Calculated properties

[DD-PBE0 on HSE06 geometries] 4H-SiC, B_C-Cl_C associate, 4H polytype, charge -1, spin 1/2, on the hexagonal site of C and the quasi-cubic site of C, about C1 symmetry, nucleus: Si with 4 C at 1.89 to 1.90 Å and 1 Si at 2.64 Å, 2.64 Å from the atom with the most spin (remark: the isotropic part lacks core polarization): isotropic part of the ²⁹Si hyperfine tensor = -13.2 MHz, axial component b of the ²⁹Si hyperfine tensor (A∥ = a + 2b) = -1.45 MHz
[r2SCAN on HSE06 geometries] diamond cubic Si in Fd-3m, In on Si's site next to interstitial Cr, charge +1, spin 2, about Cs symmetry, nucleus: Si with 4 Si at 2.32 to 2.42 Å and 1 Cr at 2.52 Å, 2.52 Å from the atom with the most spin, mean of 2 alike (remark: the isotropic part lacks core polarization): isotropic part of the ²⁹Si hyperfine tensor = 7.34 MHz, axial component b of the ²⁹Si hyperfine tensor (A∥ = a + 2b) = 1.15 MHz